DFT results

When the reaction MoO2(acac)2* → MoO2(acac)* + acac* on Mo(111) (acac: acetylacetonate) is calculated with optB88-vdW//rev-vdW-DF2 (remark: this method puts whole depositions too far uphill), the reaction energy for separately adsorbed reactants and products is -1.28 eV.
When cyclo[C(C(CH3)2)CH(O)CHC(CH2)CHCH](ads) + O(ads) → cyclo[C(C(CH2)(CH3))CH(O)CHC(CH2)CHCH](ads) + OH(ads) on Ru(0001) is calculated with RPBE//rev-vdW-DF2 (remark: not checked against measurements), the reaction energy for separately adsorbed reactants and products is 0.09 eV.
We ran rev-vdW-DF2//r²SCAN+rVV10 on the reaction Mo(MeCp)(CO)2(NO) → C8H6MoNO3* + H* (by C-H scission; Mo(MeCp)(CO)2(NO) = dicarbonyl(methylcyclopentadienyl)(nitrosyl)molybdenum) on bare Pt(111) surface (lateral cell area: 1.07 nm²) (remark: not checked against measurements; its electronic state is in doubt) and found that its E(adsorbed products) − E(separated reactants) is -2.40 eV.
We ran optB88-vdW//rev-vdW-DF2 on CH2CH(C)O* dissociation to CHCH(C)O* + H* at the (211) surface of rhodium (remark: not checked against measurements) and found that its reaction energy for separately adsorbed reactants and products is 0.27 eV.
When the reaction CH2C* → CH2* + C* on Si-terminated C49-TiSi2(021) (axes a < c < b) is calculated with rev-vdW-DF2 (remark: not checked against measurements), the reaction energy for separately adsorbed reactants and products is -0.32 eV.
We ran r²SCAN+rVV10 on the reaction Mo(NtBu)2(NMe2)2 → Mo(NtBu)(NMe2)2* + NtBu* (Mo(NtBu)2(NMe2)2 = bis(tert-butylimido)bis(dimethylamido)molybdenum) at a full inhibitor layer of butanethiol (bound by BuSH → C4H9* + S* + ½ H2; 2.7 per nm²) on bare W(110) (1.48 nm² cell) (remark: not checked against measurements; the inhibitors move aside, over an unknown barrier) and found that its E(adsorbed products) − E(separated reactants) is 1.09 eV.
When NiCl* + H* → Ni* + HCl* on NiAl(110) (mixed Al/Ni termination) is calculated with r²SCAN+rVV10//rev-vdW-DF2 (remark: this method puts whole depositions too far uphill), the reaction energy for separately adsorbed reactants and products is 1.80 eV.
When the ligand transfer F* + HCl → Cl* + HF, which hands Cl to a top Zr atom (originally bonded to 5 F and 3 O) on fluorinated m-ZrO2(-111) with 18.0 F/nm² (lateral cell area of 1.33 nm²) is calculated with HSE06-D3(BJ)//r²SCAN+rVV10 (remark: not checked against measurements; the ligand ends on another atom; the starting site has a lower form; the surface is metastable, as it has a lower form), the ΔE_r from isolated reactants to desorbed products is 0.23 eV.
When the etch step (*Ge)(*GeCl)(*Si)SiCl + H(g) → (*Ge)(*Si)SiHCl + *GeCl• (H• breaking the Si-Ge dimer bond, from the Si side) on Si0.5Ge0.5(100)-(2×1), with one Cl on each dimer atom (1.22 nm² cell) is calculated with HSE06-D3(BJ)//r²SCAN+rVV10 (remark: not checked against measurements; one random arrangement of the alloy), the reaction energy ΔE_r from the isolated reactants to the product is -1.30 eV and the energy change of reaction from isolated reactants to product, best site found is -1.44 eV.
When the reaction HCl* + O* → OH* + Cl* on Co/Si-terminated CoSi2(110) is calculated with rev-vdW-DF2 (remark: not checked against measurements), the reaction energy for separately adsorbed reactants and products is -0.54 eV.
When the reaction [CHO2]* + MoCl5 → Cl* + [CHO2]MoCl4* at a full inhibitor layer of HCOOH (bound by HCOOH + OH* → CHO2* + H2O; 4.5 per nm²) on amorphous Al2O3 with 7.2 OH per nm² (1.11 nm² cell) is calculated with r²SCAN+rVV10 (remark: not checked against measurements; in the adsorbed product the ligand only bridges to the surface; one patch of a glass that a learned potential made; the slab has a lower form), the E(adsorbed products) − E(separated reactants) is -0.54 eV.
We ran RPBE//rev-vdW-DF2 on the dissociation of Al(CH3CH(CH2)CH3)F2* into Al(CH3CH(CH2)CH3)F* and F* on Al-terminated γ-TiAl(110) (remark: this method puts whole depositions too far uphill) and found that its reaction energy for separately adsorbed reactants and products is 0.42 eV.
We ran optB88-vdW//r²SCAN+rVV10 on the reaction Ru(C6H6)(chd) → Ru(C6H6)* + chd (Ru(C6H6)(chd) = (benzene)(1,3-cyclohexadiene)ruthenium) at a full inhibitor layer of bis(dimethylamino)dimethylsilane (bound by SiMe2(NMe2)2 + H* → SiC4H12N* + C2H7N; 2.1 per nm²), less one molecule per cell, on amorphous SiO2 with 4.1 OH per nm² (1.45 nm² cell) (remark: not checked against measurements; one patch of a glass that a learned potential made; other bonds change too; the reference layer relaxed to a lower form; the slab has a lower form) and found that its overall energy change of reaction from isolated reactants to isolated products is 1.16 eV.
We ran optB88-vdW//r²SCAN+rVV10 on the reaction acetone → C3H5O* + H* (by C-H scission, on the surface's metal atoms) on clean TiN(100) (lateral cell area: 1.16 nm²) (remark: not checked against measurements) and found that its E(adsorbed products) − E(separated reactants) is -1.05 eV.
When CH3C(N)(O)N* dissociation to CH3C(N)N* + O* at the (111) surface of copper is calculated with optB88-vdW//rev-vdW-DF2 (remark: not checked against measurements), the reaction energy for separately adsorbed reactants and products is -1.22 eV.
We ran r²SCAN+rVV10//rev-vdW-DF2 on the reaction SiCl3CH3* → SiCl2CH3* + Cl* on Si-terminated Mo3Si(110) (remark: not checked against measurements) and found that its reaction energy for separately adsorbed reactants and products is -0.73 eV.
We ran rev-vdW-DF2 on the reaction Mo((CH3)3CNH)((CH3)3CN)(NH3)* → Mo((CH3)3CN)2(NH3)* + H* on Mo/N-terminated β-Mo2N(001) (remark: this method puts whole depositions too far uphill; the program warned about an electronic state) and found that its reaction energy for separately adsorbed reactants and products is -0.17 eV.
When the etch step (*N)2(*NH)Si(NH2) + HI(g) → (*N)2(*NH)SiI + NH3(g) (HI replacing NH2) on β-Si3N4(0001) with 6.0 NH2 and 6.0 NH per nm² (1.50 nm² cell) is calculated with HSE06-D3(BJ)//r²SCAN+rVV10 (remark: not checked against measurements), the ΔE_r from isolated reactants to desorbed products is -0.48 eV, the energy of the adsorbed product state with respect to the separated reactants is -0.76 eV and the product desorption energy is 0.28 eV.
When the CH3CH2C(O)CHCHCHCH + O → CH3CHC(O)CHCHCHCH + OH reaction with all species adsorbed on Ir(111) is calculated with RPBE//rev-vdW-DF2 (remark: not checked against measurements), the reaction energy for separately adsorbed reactants and products is 0.19 eV.
When the etch step (*Si)GeI3 + I(g) → *Si• + GeI4(g) (I• breaking the last Ge-Si back bond, from the Ge side) on Si(111):H with one H per top Si (lateral cell area of 1.15 nm²) is calculated with RPBE//r²SCAN+rVV10 (remark: not checked against measurements; without the halogen atom's spin-orbit coupling), the ΔE_r from isolated reactants to desorbed products is -0.77 eV.
When the reaction Hhfac → hfac* + H* (by O-H scission; Hhfac = hexafluoroacetylacetone (enol)) on amorphous HfO2 with 6.7 OH per nm² (1.19 nm² cell) is calculated with HSE06-D3(BJ)//r²SCAN+rVV10 (remark: not checked against measurements; one patch of a glass that a learned potential made), the E(adsorbed products) − E(separated reactants) is -1.71 eV.
When the reaction Si-CH3 + H2O → Si-OH + CH4 of one molecule with one Si-CH3 bond in porous methylated silica glass (SiCOH) containing two CH3 groups per three Si (modeled by Si27C18O45H54) (single typical site: bond length 1.84 Å, Si under attack with 3 O and 1 C neighbors, departing C with 3 H and 1 Si neighbors and angles to the bond of 111°, 111° and 111°) is calculated with r²SCAN on r²SCAN+rVV10 geometries (remark: the same calculation in r2SCAN+rVV10 missed its lab check on reaction energies; the glass is a bond-switching model), the reaction energy (relative to the gas-phase molecule and pristine glass, by-product in the gas phase, negative if exothermic) is -1.20 eV.
When the reaction SiBr3N(CH3)2* → SiBr2N(CH3)2* + Br* on Si-terminated tetragonal WSi2(112) is calculated with optB88-vdW//rev-vdW-DF2 (remark: not checked against measurements), the reaction energy for separately adsorbed reactants and products is -1.56 eV.
We ran HSE06-D3(BJ)//r²SCAN+rVV10 on the reaction Ge2H6(g) → GeH3* + GeH3* (dissociative adsorption) at the two atoms of one dimer (bare Ge and bare Ge) on Si0.75Ge0.25(001)-(2×1) with H background coverage around the reaction site, fully strained to Si (−1.0%) (2.36 nm² slab cell) (remark: not checked against measurements; one random arrangement of the alloy; other bonds change too; the product isn't quite the equation's) and found that its overall reaction energy, from the separated reactants to the product is -0.89 eV.